## 4H-silicon carbide, Cᵢ defect, spin magnetic moments of 2 and 1 μB in charge states 0 and -1, respectively, metastable in charge state 0
DD-r2SCAN results
mass-weighted structural difference ΔQ = (Σ mi ΔR_i²)^½ between charge states 0 and -1: 2.31 amu^½ Å
maximum ionic displacement between the 0 and -1 charge states: 0.37 angstrom

## dissociative electron attachment to gas-phase SiFBr₃ yielding SiFBr₂⁻ + Br
ωB97M-V//ωB97X-D3(BJ) results
remark: not checked against measurements
thermochemical onset at 0 K: 0.84 eV

## bare CoSi2(111), ending in a Si-Co-Si trilayer, surface Si atom (bonded to H, 3 Co and 2 Si; level with the adsorbate-free surface's top heavy atom) beside reacted trisilylamine (split into H7NSi3 (on Co and Si), H (on Co) and H (on Co and Si)), coverage 0.91 per nm²
r2SCAN on r2SCAN+rVV10 geometries results
remark: other products may be lower
net Bader charge of the silicon atom in the ground state: 0.89 e
Bader charge on Si in the core-hole state, including the charge of the hole: -0.19 e

## AlMe3 adsorbed on bare monoclinic HfO2(-111), molecularly adsorbed at 0.76 per nm²
r2SCAN+rVV10 results
shortest C(adsorbate)-Hf(surface) bond length: 2.52 angstrom
shortest Al(adsorbate)-O(surface) bond length: 1.79 angstrom
maximum adsorption-induced Al–C bond length change: 0.148 angstrom
maximum adsorption-induced C–H bond length change: 0.011 angstrom

## Al in Fm-3m, Cu-S pair (Cu on Al's site and S off-centre on a vacant Al site), 108-site supercell
DFT (r2SCAN) results
Cu–S interatomic distance (most energetically favourable geometry identified): 2.34 angstrom

## surface decomposition of CH₃CCH* to CH₃CC* + H* on the Si termination of tetragonal-phase MoSi₂(112)
RPBE//rev-vdW-DF2 results
remark: not checked against measurements; the surface itself rearranges
reaction energy for separately adsorbed reactants and products: -0.27 eV

## wurtzite aluminum nitride, Al(N) defect, charge -1, spin 1/2, about Cs symmetry, nucleus: N with 4 Al at 1.85 to 1.93 Å, 3.33 Å from the atom with the most spin, mean of 2 alike
PBEsol on HSE06 geometries results
remark: the sign means little, as η is near 1
quadrupolar coupling constant CQ for nitrogen-14: -0.46 MHz

## adsorbate-free Si(001)-(2×1) with one P atom immediately below the reaction site, reaction SiH2Cl2(g) → SiHCl2* + H* (dissociative adsorption) at the two atoms of one dimer (bare Si and bare Si), cell cross-section 2.36 nm² parallel to the surface
RPBE//r2SCAN+rVV10 results
remark: r2SCAN+rVV10 missed its lab check on barriers
energy barrier measured from the adsorbed state: 0.29 eV
relative energy of the transition state (zero = separated reactants): 0.48 eV
barrier for the reverse reaction: 2.11 eV
maximum uphill energy along the reaction pathway, from any state to any later one: 0.48 eV

## H-covered Si(111) with one adatom bound to each topmost Si, etch step (*Si)3Si• + COF2(g) → (*Si)3SiF + COF(g) (the dangling bond taking F from COF2), computational cell spanning 1.15 nm² in the surface plane
HSE06-D3(BJ)//r2SCAN+rVV10 with a CCSD(T) cluster correction results
remark: not checked against measurements
E_ads of the reactant (negative if bound): -0.17 eV
ΔE_rxn with reactants and products at infinite separation: -0.58 eV
relative energy of the adsorbed product state (separated reactants = 0): -0.75 eV
desorption energy of the gas-phase product: 0.17 eV

## Zn at the Cu/TaN coincidence phase boundary, (111) plane of Cu against the N-terminated (0001) plane of WC-type TaN, 1 solute per 0.66 nm², 4:3 surface unit cell match, twist angle 30°, TaN strain -0.6% and -0.6%
DFT (r2SCAN) results
remark: not checked against measurements; an idealized interface, with no sites tried inside the TaN; the fracture surfaces are metastable
free-surface segregation energy of a solute from a substitutional site in bulk Cu to the Cu fracture surface (negative if bound): -0.25 eV

## polar orthorhombic (Pca21) Hf0.5Zr0.5O2 with Mo on 12.5% of the cation sites and compensating vacancies on 6.25% of the cation sites, stress-free, one quasi-random Zr14Hf12Mo4O64 cell, single domain, axis 1 the long one and 3 along the polarization as counted from fluorite
DFT (LDA) results
remark: not checked against measurements; functionals disagree widely
piezoelectric modulus e33: -2.48 C/m²

## hydroxylated anatase TiO₂(001) slab with 4.7 terminally bound OH per nm² of surface, intact adsorbed SiMe3(NMe2), coverage 0.78 × 10¹⁴ cm⁻²
r2SCAN on r2SCAN+rVV10 geometries results
remark: the real surface's full reconstruction is left out; at best metastable, as a reacted form is lower
vacuum level (VL) shift due to the adsorbate, referenced to the adsorbate-free surface: -0.68 eV